{"compound": "initially bare cubic TaN(100), after replacing 10.4 N per nm² by O", "system": "0.77 nm² cell", "method": "r2SCAN+rVV10", "remark": "a rebuilt layer, which a real surface needn't reach; the starting surface has a lower form", "⟨q_Bader⟩, added O, CN_Ta = 3 [e]": -1.26, "mean O-Ta bond length for added O bonded to 3 Ta [Å]": 2.084}
{"compound": "amorphous InGaZnO4 cooled from the melt at 270 K/ps", "system": "O atom (bonded to 1 In, 1 Ga and 1 Zn at 1.84 to 2.15 Å), defect-free, quenched sample 8", "method": "HSE06 on r2SCAN geometries", "remark": "such values missed their lab check; a learned potential made the glass", "¹⁷O C_Q [MHz]": 5.01}
{"compound": "the gas-phase dissociation AlH(OH2) → AlH + H2O", "method": "r2SCAN-D4//ωB97X-D3(BJ)", "remark": "not checked against measurements; a structure keeps a stray imaginary mode", "bond dissociation energy (BDE) at 0 K [eV]": 0.44}
{"compound": "Cu(111) with an adatom", "system": "reaction Cu(hfac)* → Cu(hfac)(g) at the added Cu atom (originally bonded to 3 Cu), 1.37 nm² cell", "method": "RPBE//r2SCAN+rVV10", "remark": "not checked against measurements", "E_des(etch product) [eV]": 1.14}
{"compound": "pristine Ru(0001)", "system": "surface Ru atom (bonded to 9 Ru, and to Cl and Al of the adsorbate; level with the adsorbate-free surface's top heavy atom; one of 2 alike) beside intact adsorbed AlCl3, coverage 0.99 per nm²", "method": "RPBE ΔSCF on r2SCAN+rVV10 geometries", "remark": "its lab check passed, but had no case like this; at best metastable, as a reacted form is lower", "Ru 3d5/2 core-level binding energy (CLBE, Fermi-level reference, aligned to one measured peak) [eV]": 279.79, "E_B(Ru 3d5/2) − E_B(substrate Ru 3d5/2) [eV]": -0.21}
{"compound": "amorphous In-Ga oxide (In:Ga = 2:1)", "system": "H atom (neighbours In at 1.89 Å (which has 5 O), In at 1.96 Å (5 O); nearest O at 2.48 and 2.60 Å) at an O vacancy holding two H (charge +2; as one H on metal and a hydroxyl; the missing O was bonded to 3 In and 1 Ga; nearest metals In at 2.1 Å, Ga at 2.1 Å, In at 2.4 Å, In at 2.6 Å and In at 3.3 Å)", "method": "HSE06 on r2SCAN geometries", "remark": "such values missed their lab check, which had only other elements; a learned potential made the glass", "nuclear quadrupole coupling constant C_Q of ²H [MHz]": 0.040, "asymmetry parameter of the nuclear quadrupole interaction": 0.83}
{"compound": "a 6-atom In cluster on bare monoclinic HfO2(-111)", "system": "unreacted with the surface", "method": "PBEsol", "remark": "the same calculation in r2SCAN+rVV10 missed its lab check; a larger cell may hold a lower, longer shape; the flat form isn't level", "energy of the heaped or upright form less the flat-lying form [eV]": 0.12}
{"compound": "gas-phase reaction Se(NEt2)2 → SeH(NEt2) + EtN=CHMe", "method": "r2SCAN-D4//PBE0-D3(BJ)", "remark": "not checked against measurements", "ΔH‡_298K for a single step [kJ/mol]": 160.6}
{"compound": "gaseous GaO⁻", "system": "singlet, anion of: gallium monoxide", "method": "ωB97X-D3(BJ)", "ZPE [eV]": 0.052, "vibrational frequency (harmonic) [cm-1]": 838}
{"compound": "one added water molecule (whole or as two hydroxyls) in amorphous In-Zn oxide (In:Zn = 5:1)", "system": "mean over sites beside voids, Fermi level at the conduction band minimum, against water vapour", "method": "HSE06", "remark": "a learned potential made the glass; not checked against measurements, and a related check on crystals missed; without dispersion", "formation energy (charge 0, as two hydroxyls) [eV]": -1.17, "formation energy (charge 0, as a whole molecule) [eV]": -0.45}
{"compound": "bare Si(100) p(2×2) surface with tilted dimers", "system": "C atom (in CH3; bonded to 3 H, and to Si of the surface) of reacted AlMe2(OiPr) (split into C4H10AlO (on Si) and CH3 (on Si)), coverage 0.85 per nm²", "method": "HSE06 ΔSCF on r2SCAN+rVV10 geometries", "remark": "its lab check passed, but had no case like this; other products may be lower", "C 1s binding energy (referenced to the vacuum level of the adsorbate-free surface, calibrated to one measured line) [eV]": 289.03}
{"compound": "NH3-mediated Al–O bond hydrolysis in Al(OH)2(H2O)–OAl(OH)2(H2O) (Al2O3 cluster model) in water", "system": "3 further explicit waters, etchant at 1 mol/L, hydrolysis", "method": "B3LYP-D4/C-PCM", "remark": "this method missed its lab check; the metal has fewer neighbors than in many solids, so may react far more easily than its film; the metal may hold too few waters; ωB97M-V's barriers on metals are below measured ones; forms with a further bridge, which can be much lower, were left out", "Gibbs free energy increase at 25 °C between the two points that define the ωB97M-V barrier [kJ/mol]": 45.9}
{"compound": "H-elimination step cyclo[CH2CH2CH2CH2CH2]* → cyclo[CH2CH2CH2CH2CH]* + H* on a CoAl(110) slab with Al/Co termination", "method": "r2SCAN+rVV10//rev-vdW-DF2", "remark": "the same calculation in rev-vdW-DF2 missed its lab check; the slab's lower magnetic state isn't used", "transition-state energy relative to the adsorbed reactant [eV]": 0.65, "transition-state energy relative to the gas-phase reactant [eV]": 0.02}
{"compound": "gaseous NbOF2", "system": "name: difluorooxoniobium", "method": "ωB97M-V without VV10//ωB97X-D3(BJ)", "permanent dipole moment [D]": 1.69}
{"compound": "an isolated pair of neutral Xe atoms", "system": "lowest electronic state found, relative to the separate atoms", "method": "scalar-relativistic MP2", "remark": "the same calculation in r2SCAN missed its lab check on noble gases' repulsion below 80 eV", "interaction potential at an internuclear distance of 0.8 Å [eV]": 832.2, "interaction potential at an internuclear distance of 0.9 Å [eV]": 542.3, "interaction potential at an internuclear distance of 1 Å [eV]": 360.9, "interaction potential at an internuclear distance of 1.1 Å [eV]": 248.3, "interaction potential at an internuclear distance of 1.2 Å [eV]": 175.8, "interaction potential at an internuclear distance of 1.3 Å [eV]": 127.3}
{"compound": "gas-phase dissociation Si(allyl)F3 → SiF3 + allyl", "method": "PBE0-D3(BJ)//ωB97X-D3(BJ)", "remark": "not checked against measurements", "bond dissociation energy (BDE) at 0 K [eV]": 3.42}